Calculated properties

r²SCAN predicts that Lu4AsPSe3 [P-6m2] (on the lattice of Y4AsPSe3) has a mean distance to the nearest neighbour of 2.812 Å and a mean distance from the Lu site to its 6 nearest neighbours of 2.944 Å.
GGA-PBEsol gives a 2D sheet of MoSe2 (uniaxial strain εyy = +1.2%, y in-plane and ⊥ shortest lattice vector) a mean distance to the nearest neighbour of 2.515 Å, a height between the outermost atoms of 3.317 Å, a shortest distance from Mo to its first shell of neighbours of 2.515 Å, a longest distance from Mo to its first shell of neighbours of 2.525 Å and a transverse strain in the plane of -0.243 %.
GGA-PBEsol predicts that SnSi3Ge4 [P3m1] (+1% biaxial strain in the (11-20) plane, other dimensions held) has a mean distance to the nearest neighbour of 2.444 Å, a shortest distance from Sn to its first shell of neighbours of 2.533 Å and a longest distance from Sn to its first shell of neighbours of 2.606 Å.
GGA-PBE gives FeNiPdPt [No. 47] ((001) in-plane biaxial strain of +3%, no out-of-plane cell relaxation) a mean distance to the nearest neighbour of 2.705 Å, a shortest distance from Pd to its first shell of neighbours of 2.705 Å and a longest distance from Pd to its first shell of neighbours of 2.767 Å.